Computed values

Ge3As2P (C2/m) by r2SCAN and r2SCAN+rVV10 → high-frequency dielectric constant 12.3, ionic dielectric constant 0.86, refraction index 3.51, birefringence 0.220, normal-incidence reflectance below the band gap 0.309, high-frequency polarizability α∞ 25.8 Å³ per formula unit
Bi2GeO5 (Cmc21), holes by r2SCAN + SOC → absolute Seebeck coefficient S(T = 300 K) at doping level N = 1e+18 cm⁻³ 617 uV/K, absolute Seebeck coefficient S(T = 300 K) at doping level N = 1e+19 cm⁻³ 420 uV/K, absolute Seebeck coefficient S(T = 300 K) at doping level N = 1e+20 cm⁻³ 229 uV/K, absolute Seebeck coefficient S(T = 300 K) at doping level N = 1e+21 cm⁻³ 91 uV/K
Ba8Al10O5(BO3)12 (P-1) by r2SCAN meta-GGA → Froehlich coupling parameter of the electron polaron 3.21, binding energy of the electron polaron 166 meV, electron polaron mass 1.1 mₑ, mean LO phonon frequency ωLO 50 meV
monoclinic InNbO4, conduction electrons by HSE06 + SOC → absolute Seebeck coefficient S(T = 900 K) at doping level N = 1e+18 cm⁻³ -792 uV/K, absolute Seebeck coefficient S(T = 900 K) at doping level N = 1e+19 cm⁻³ -594 uV/K, absolute Seebeck coefficient S(T = 900 K) at doping level N = 1e+20 cm⁻³ -397 uV/K, absolute Seebeck coefficient S(T = 900 K) at doping level N = 1e+21 cm⁻³ -206 uV/K